Computed values

InGaZnO4 (amorphous), O atom (bonded to 1 In, 2 Ga and 1 Zn at 1.83 to 2.31 Å), no defects, quench #8 / LAK on r2SCAN geometries (remark: such values missed their lab check; a learned potential made the glass) / quadrupole coupling C_Q of ¹⁷O: -1.80 MHz